Computed values

Compound  Space group  Method  Remark  B/G ratio  Speed of longitudinal sound waves [km/s]  Shear wave velocity [km/s]  Mean sound velocity vm [km/s]  Debye characteristic temperature [K]  Amorphous limit of the lattice thermal conductivity [W/(m K)]
Sc2Co3Rh  P63/mmc  r2SCAN  metallic, and in good metals electrons carry most of the heat  2.80  5.52  2.71  3.05  373  1.0
F6Fr2KSc  Fm-3m, cubic  r2SCAN  -  2.02  3.39  1.85  2.06  227  0.54
Ca2IrPtAl4  Amm2  r2SCAN  metallic, and in good metals electrons carry most of the heat  1.49  4.53  2.70  2.99  327  0.75
AgCaSnY  F-43m, cubic  r2SCAN  metallic, and in good metals electrons carry most of the heat  1.85  4.14  2.32  2.58  261  0.56
Mg2SeS  P3m1  r2SCAN  -  2.84  5.41  2.65  2.98  305  0.71
bonattite (CuSO4·3H2O)  -  r2SCAN  -  2.28  5.16  2.71  3.03  438  1.4
Ca2Ir4ZnGa3  P-4m2  r2SCAN  metallic, and in good metals electrons carry most of the heat  4.12  4.08  1.75  1.97  224  0.61
ordered CaNi2Sb0.5As1.5  P-4m2, tetragonal  r2SCAN  metallic, and in good metals electrons carry most of the heat  3.01  4.84  2.32  2.61  302  0.80
Fe9LaV2  R-3m, rhombohedral  r2SCAN  metallic, and in good metals electrons carry most of the heat  1.95  5.40  2.98  3.32  409  1.1
C2InTaV2  P63/mmc, hexagonal  r2SCAN  metallic, and in good metals electrons carry most of the heat  1.43  6.16  3.71  4.10  523  1.4
La6Ir2O  P21/c  r2SCAN  metallic, and in good metals electrons carry most of the heat  2.74  3.11  1.54  1.73  170  0.38
CrO9P3  P-6c2, hexagonal  r2SCAN+U  -  2.73  5.76  2.86  3.21  400  1.1
AuIn3La2  Pmm2, orthorhombic  r2SCAN  metallic, and in good metals electrons carry most of the heat  1.74  3.64  2.08  2.31  228  0.48
Ge4IrLa2Rh3  P-4m2, tetragonal  r2SCAN  metallic, and in good metals electrons carry most of the heat  2.81  4.74  2.33  2.62  294  0.75
MgNiGa5  P4/mmm  r2SCAN  metallic, and in good metals electrons carry most of the heat  4.03  4.11  1.77  2.00  236  0.66
FeSb2Se4  C2/m, monoclinic  r2SCAN+rVV10  -  2.67  2.82  1.41  1.58  160  0.36
Br3H3NSc  P-1, triclinic  r2SCAN+rVV10  -  2.38  2.60  1.35  1.51  169  0.41
Sc8AsSe4S3  R-3m  r2SCAN  metallic, and in good metals electrons carry most of the heat  1.74  6.02  3.44  3.82  423  0.99
Ca3FeN3  Cmcm, orthorhombic  r2SCAN  -  1.88  6.87  3.83  4.26  512  1.3
C6Hf5Zr  C2/m, monoclinic  r2SCAN  metallic, and in good metals electrons carry most of the heat  1.27  6.54  4.05  4.47  572  1.5
B2CsO6Ta  Pmn21, orthorhombic  r2SCAN  -  3.01  5.15  2.47  2.78  339  0.94
MgO6TeZr  P-31c, trigonal  r2SCAN  -  2.03  6.21  3.38  3.77  491  1.4
Ba3Cu2Ga3  C2/m, monoclinic  r2SCAN  metallic, and in good metals electrons carry most of the heat  2.03  3.15  1.72  1.92  187  0.39
Cr4O9V2  P-3c1, trigonal  r2SCAN+U  -  2.46  8.36  4.29  4.81  667  2.0